DFT results

intermetallic MnAu₂Zn₃ [#65] | r2SCAN | net moment: 0.0 μB/atom
Y₂In₂SeS₃ [#156] | r2SCAN+rVV10 | electron density of states mass: 0.76 m_e | effective density of conduction states at 300 K: 1.7e+19 per cm³ | distance to the next conduction band: 0.38 eV | hole mass: 0.32 m_e | hole density of states mass: 0.35 m_e | effective density of valence states at 300 K: 5.3e+18 per cm³
Ag5Sb3 [Cmmm] | r2SCAN | mean Bader basin volume (Ag): 18.9 Å³ | mean Bader basin volume (Sb): 24.6 Å³
Na2Mg(SeO4)2·2H2O [P-1] | HSE06 | calculated least direct gap: 5.97 eV | calculated band gap with spin-orbit coupling: 5.91 eV
TaMo₃B₂C₂ [#38] | r2SCAN | shear modulus: 214 GPa | Young's modulus: 528 GPa | Poisson ratio: 0.23 | density: 10.1 g/cm³ | hydrostatic bulk modulus: 331 GPa | universal anisotropy index: 0.14
pyrochlore Ho₂Ru₂O₇ | r2SCAN (remark: 4f levels left out; 4f moments left out) | gap slope with pressure: -3.7 meV/GPa | calculated gap slope with log volume: 0.80 eV | calculated least direct gap slope with log volume: 0.80 eV | log moment slope with log volume: 0.38 | hydrostatic bulk modulus: 215 GPa
LiCa₂NS [#123] | r2SCAN | nearest neighbours (Li–N): 1.95 Å | nearest neighbours (Ca–N): 2.37 Å | nearest neighbours (Ca–S): 3.07 Å
SrMnOSe [#11] | r2SCAN shifted to the HSE06 gap | onset of direct absorption at 1 per μm: 3.08 eV | calculated onset above band gap: 0.11 eV | onset of direct absorption at 10 per μm: 3.55 eV | direct absorption at 589 nm: 0.00 per μm | efficiency of an ideal solar cell 0.5 μm thick by direct absorption: 3.8 %